Computed values

[HISS] Co2Ru4Ge2Si (space group Amm2): cell volume per atom = 13.3 Å³/atom
[DFT (PBEsol)] RuCoCu2 (space group P4/mmm, no. 123): frequency of the lowest Γ-point optical mode (negative values denote imaginary frequencies) = 115.7 cm⁻¹
[r2SCAN meta-GGA] Fe8Al7Pt (space group Cmmm), middle pair: electronic density of states near the Fermi level (within about 0.4 eV) = 1.013 states/eV per atom, DOS spin polarization near E_F = -63.68 %, total spin magnetic moment of the cell = 31.78 μ_B, maximum atom-resolved spin moment = 2.171 μ_B
[HISS] La2CuSi2 (space group C2/m, no. 12), (010) facet, thickness t = 6.3 Å: work function = 3.31 eV